DFT results

formula & symmetry & case & method & remark & solution energy E$_{sol}$ (elemental solute reference) [eV] \\
\hline
Bi$_2$F$_2$OSr$_2$Ti$_2$ & No. 139 & isolated Si impurity & r²SCAN & it replaces Bi; with a chemical potential of -0.5 eV for the replaced atom & 0.22 \\
pyrochlore iridate Y$_2$Ir$_2$O$_7$ & - & isolated Co impurity & r²SCAN & it replaces Ir; with a chemical potential of -0.79 eV for the replaced atom & -1.55 \\